| Crystal | Symmetry | Method | Position of the reflectivity dip [nm] | Reflectance at the dip [%] |
|---|---|---|---|---|
| CaRhZnGe2 | I-4m2 | r²SCAN | 620 | 35 |
| SrCa4Zn5 | P4/mmm | r²SCAN | 650 | 48 |
| Ti3Rh | Pm-3n | r²SCAN | 410 | 42 |
| Ba3Zn2Ga3 | Cmcm | r²SCAN | 550 | 46 |
| HfTi4Se10 | P-3m1 | r2SCAN+rVV10 | 480 | 28 |
| Ca6Mg2O | Fm-3m | r²SCAN | 630 | 60 |
| PtAu2Al6 | Immm | r²SCAN | 460 | 13 |
| Sr2Au3Al | Fmmm | r²SCAN | 620 | 57 |
| Au2PtIn | P4/mmm | r²SCAN | 420 | 47 |
| La2Cu2Si | Cmmm | r²SCAN | 620 | 50 |
| SrMgPdSn2 | I-4m2 | r²SCAN | 670 | 41 |
| MgTi2Pt2 | P4/mbm | r²SCAN | 400 | 41 |
| TaNb4Sn | C2/m | r²SCAN | 400 | 51 |
| CaNi2GeAs | I4mm | r²SCAN | 550 | 37 |
| C15 CaIr2 | Fd-3m | r²SCAN | 440 | 69 |
| ScCrRu2C | P4/mmm | r²SCAN | 550 | 50 |
| SrLa2Ir | R-3m | r²SCAN | 430 | 29 |
| Ta2Rh9Cu | P4/mmm | r²SCAN | 520 | 59 |
| YSc2SiC | P4/mmm | r²SCAN | 450 | 41 |
| Sc4Pd2CuGa | R-3m | r²SCAN | 430 | 30 |
| Sc2Pd9Ag | P4/mmm | r²SCAN | 670 | 47 |
| Ca3Pt2Si4 | C2/m | r²SCAN | 490 | 39 |
| TiNbZn2 | P4/mmm | r²SCAN | 650 | 49 |
| La4PTe3 | R-3m | r2SCAN+rVV10 | 650 | 13 |